Computed values

1. chalcopyrite Ga2AsP in I-42d, self-trapped hole: r2SCAN (remark: no self-trapped carrier was found) self-trapping energy EST 0.00 eV
2. Mg₂TaN₃ in C2/m, small hole polaron: r2SCAN (remark: no self-trapped carrier was found) self-trapping energy EST 0.00 eV
3. cubic double perovskite strontium aluminum niobate, small hole polaron: r2SCAN self-trapping energy EST 0.22 eV, level position above the VBM 1.02 eV, structural distortion energy ΔE_dist 0.80 eV
4. K₂AuP in Cmcm, small hole polaron: r2SCAN+rVV10 (remark: no self-trapped carrier was found) self-trapping energy EST 0.00 eV